half-Heusler LiAuSb
functional: r2SCAN
ratio of the second-greatest to the greatest of the three principal plasma energies: 1
redness a* less yellowness b*: -44

Na₂Zr₅Se₈ (C2/m)
functional: r2SCAN
ratio of the second-greatest to the greatest of the three principal plasma energies: 0.97
mean ε2 of the transitions between bands from 800 to 2500 nm: 19.4
mean absorption of a small sphere in water from 700 to 1350 nm: 18.4 μm² per μm³
mean absorption of a small sphere in water from 400 to 700 nm: 19.5 μm² per μm³

Rb2Na3Mg2Sb6 (P4mm)
functional: r2SCAN
ratio of the second-greatest to the greatest of the three principal plasma energies: 1

Ca3PbSn2 (Cmcm)
functional: r2SCAN
ratio of the second-greatest to the greatest of the three principal plasma energies: 0.95

Li₂MgPb₃ (P-3m1)
functional: r2SCAN
ratio of the second-greatest to the greatest of the three principal plasma energies: 0.99

CaYS₂ (R-3m)
functional: r2SCAN
ratio of the second-greatest to the greatest of the three principal plasma energies: 1
mean ε2 of the transitions between bands from 800 to 2500 nm: 2.8
mean absorption of a small sphere in water from 700 to 1350 nm: 28.8 μm² per μm³
mean absorption of a small sphere in water from 400 to 700 nm: 22.4 μm² per μm³

LiBi (P4/mmm)
functional: r2SCAN
ratio of the second-greatest to the greatest of the three principal plasma energies: 1

KHg₂ (Imma)
functional: r2SCAN
ratio of the second-greatest to the greatest of the three principal plasma energies: 0.94